Computed values

Al2Te3 in Imm2
functional: DFT-PBEsol
volume: 31 Å³/atom

K₂Pb₂S₃ in No. 12
functional: DFT-HSE06
volume: 33 Å³/atom